[r2SCAN meta-GGA] amorphous InGaZnO4 of low density (4.75 g/cm³), O atom (bonded to 1 In, 1 Ga and 1 Zn; 3.90 Å from the defect) at an O vacancy holding one H (charge +1; as H on metal; the missing O was bonded to 1 In and 2 Ga; nearest metals In at 2.0 Å, Ga at 2.7 Å, Ga at 2.9 Å, Zn at 3.2 Å and Zn at 3.3 Å) (remark: such values missed their lab check; a learned potential made the glass; includes a lasting rearrangement of the glass): ¹⁷O quadrupole coupling constant (C_Q) = 4.57 MHz, ηQ = 0.66
[LAK on r²SCAN geometries] amorphous multicomponent oxide with In, Ga and Zn cations in a mole ratio of 1:3:6, O atom (of a hydroxyl; neighbours Zn at 1.94 Å (which has 4 O), Zn at 2.07 Å (3 O), Ga at 2.34 Å (5 O); H at 0.979 Å; 0.98 Å from the defect) at interstitial H (charge -1; as a hydroxyl; nearest metals Zn at 2.4 Å, Zn at 2.5 Å, Ga at 2.8 Å, Ga at 2.9 Å and Zn at 2.9 Å) (remark: such values missed their lab check; a learned potential made the glass; it may ionize in a larger cell; metals trap two of the electrons, and in HSE06 such forms are almost never as stable as charge +1): ¹⁷O quadrupole coupling constant (C_Q) = -5.45 MHz, ηQ = 0.47
[LAK on r²SCAN geometries] amorphous multicomponent oxide with In, Ga and Zn cations in a mole ratio of 2:1:1, O atom (bonded to 3 In and 1 Ga at 1.97 to 2.22 Å), quenched, defect-free, sample ID 6 (remark: such values missed their lab check; a learned potential made the glass): ¹⁷O quadrupole coupling constant (C_Q) = 3.34 MHz
[r2SCAN meta-GGA] amorphous multicomponent oxide with In, Ga and Zn cations in a mole ratio of 1:1:2, O atom (bonded to 1 In, 1 Ga and 2 Zn; 3.93 Å from the defect) at an O vacancy holding one H (charge +1; as H on metal; the missing O was bonded to 1 In, 1 Ga and 2 Zn; nearest metals Zn at 1.6 Å, In at 2.0 Å, Ga at 2.5 Å, Zn at 3.1 Å and Zn at 3.3 Å) (remark: such values missed their lab check; a learned potential made the glass; includes a lasting rearrangement of the glass): ¹⁷O quadrupole coupling constant (C_Q) = 2.52 MHz, ηQ = 0.84
[r2SCAN meta-GGA] indium gallium oxide (amorphous, 1 In per 1 Ga), O atom (bonded to 1 In and 3 Ga; 3.44 Å from the defect) at interstitial H (charge -1; as H on metal; nearest metals In at 1.9 Å, In at 2.0 Å, Ga at 2.6 Å, In at 2.9 Å and Ga at 3.4 Å) (remark: such values missed their lab check; a learned potential made the glass; usually not the lowest form at this charge; includes a lasting rearrangement of the glass): ¹⁷O quadrupole coupling constant (C_Q) = -2.10 MHz, ηQ = 0.78